First-principles data

crystal  case  functional  remark  result
amorphous In-Ga-Zn-O (In:Ga:Zn = 1:1:2)  O atom (bonded to 1 Ga and 2 Zn; 3.30 Å from the defect) at an O vacancy with one H 3.4 Å away (charge -1; as H on metal; the missing O was bonded to 1 Ga and 3 Zn; the metals nearest to the vacant site are Zn at 1.5 Å, Ga at 1.6 Å, Zn at 2.8 Å, Zn at 3.3 Å and Zn at 3.4 Å)  r2SCAN  such values missed their lab check; a learned potential made the glass; metals trap two of the electrons, and in HSE06 such forms are almost never as stable as charge +1  quadrupole coupling C_Q of ¹⁷O 5.14 MHz; field-gradient asymmetry η 0.37
a-In-Ga-O (cation ratio In:Ga = 1:1)  O atom (bonded to 2 In and 1 Ga at 1.84 to 2.29 Å), defect-free, quenched sample 5  HSE06 on r²SCAN geometries  such values missed their lab check; a learned potential made the glass  quadrupole coupling C_Q of ¹⁷O 5.16 MHz
a-In-Zn-O (cation ratio In:Zn = 2:1)  O atom (neighbours Zn at 1.98 Å (which has 4 O), In at 2.17 Å (5 O), In at 2.21 Å (6 O), In at 2.32 Å (6 O); 2.87 Å from the defect) at interstitial H (charge -1; as H on metal; nearest metals In at 1.8 Å, Zn at 2.2 Å, Zn at 2.5 Å, In at 2.7 Å and In at 3.0 Å)  LAK on r²SCAN geometries  such values missed their lab check; a learned potential made the glass; usually not the lowest form at this charge; includes a lasting rearrangement of the glass; the sign means little, as η is near 1  quadrupole coupling C_Q of ¹⁷O -2.40 MHz; field-gradient asymmetry η 0.77
amorphous In-Ga-Zn-O (In:Ga:Zn = 2:1:3)  O atom (bonded to 3 In and 1 Zn; 3.28 Å from the defect) at interstitial H (charge +1; as a hydroxyl; nearest metals Zn at 2.4 Å, Zn at 2.4 Å, In at 2.5 Å, In at 2.6 Å and In at 2.7 Å)  LAK on r²SCAN geometries  such values missed their lab check; a learned potential made the glass  quadrupole coupling C_Q of ¹⁷O 1.08 MHz
a-In-Zn-O (cation ratio In:Zn = 1:3)  O atom (bonded to 1 In and 3 Zn at 1.97 to 2.20 Å), defect-free, quenched sample 6  r2SCAN  such values missed their lab check; a learned potential made the glass  quadrupole coupling C_Q of ¹⁷O -2.43 MHz; field-gradient asymmetry η 0.55
low-density amorphous InGaZnO4 (4.75 g/cm³)  O atom (bonded to 1 In and 2 Ga; 3.39 Å from the defect) at an O vacancy (charge +2; the missing O was bonded to 3 In and 1 Ga; nearest metals In at 2.0 Å, In at 2.2 Å, Ga at 2.4 Å, In at 2.8 Å and Zn at 3.6 Å)  r2SCAN  such values missed their lab check; a learned potential made the glass; includes a lasting rearrangement of the glass  quadrupole coupling C_Q of ¹⁷O 5.09 MHz; field-gradient asymmetry η 0.49
amorphous In-Ga-Zn-O (In:Ga:Zn = 2:3:1)  O atom (bonded to 2 In and 2 Ga; to 3 Ga without the defect; 2.54 Å from the defect) at interstitial H (charge -1; as a hydroxyl; nearest metals Ga at 2.3 Å, Zn at 2.5 Å, In at 2.6 Å, Ga at 3.1 Å and In at 3.1 Å)  LAK on r²SCAN geometries  such values missed their lab check; a learned potential made the glass; metals trap two of the electrons, and in HSE06 such forms are almost never as stable as charge +1; includes a lasting rearrangement of the glass  quadrupole coupling C_Q of ¹⁷O 2.38 MHz
a-Ga-Zn-O (cation ratio Ga:Zn = 5:1)  O atom (bonded to 3 Ga; 2.94 Å from the defect) at an O vacancy (charge 0; the missing O was bonded to 2 Ga and 1 Zn; nearest metals Ga at 1.4 Å, Ga at 1.6 Å, Zn at 2.3 Å, Ga at 2.8 Å and Ga at 3.2 Å)  HSE06 on r²SCAN geometries  such values missed their lab check; a learned potential made the glass  quadrupole coupling C_Q of ¹⁷O 6.08 MHz